Computed values

formula; symmetry; method; vibrational free energy (50 K) [meV/atom]; vibrational free energy (100 K) [meV/atom]; vibrational free energy (200 K) [meV/atom]; vibrational free energy (298 K) [meV/atom]; vibrational free energy (600 K) [meV/atom]; vibrational free energy (1000 K) [meV/atom]
NaMgCl3; R-3; r2SCAN; 32; 28; 10; -19; -150; -384
BaSr₄O₅; C2/m; r2SCAN; 38; 36; 20; -5; -125; -343
Ca₃Mn(SO₄)₂(OH)₆·3H₂O; P6₃/mmc; r2SCAN+U; 161; 160; 153; 142; 78; -51
Ba6PdSe5; C2/m; r2SCAN+rVV10; 16; 8; -23; -66; -242; -536
Sc₄Co₇Ge₆; Im3̄m; r2SCAN; 38; 36; 22; -2; -117; -329
ScGa₂AlO₆; C2/c; r2SCAN; 76; 76; 69; 57; -17; -168
elpasolite Cs₂NaInCl₆; -; r2SCAN+rVV10; 22; 16; -12; -50; -212; -486
ScPtSi; Pnma; r2SCAN; 37; 34; 18; -9; -132; -354
K₂S₂O₇; C2/c; r2SCAN; 86; 83; 70; 50; -42; -217
Ag₃NbTe₂Se₂; Cmm2; r2SCAN+rVV10; 22; 15; -13; -52; -215; -491
delafossite AgRhO₂; R3̄m; r2SCAN; 64; 62; 51; 32; -60; -238
HfAu2; I4/mmm; r2SCAN; 17; 10; -19; -60; -230; -517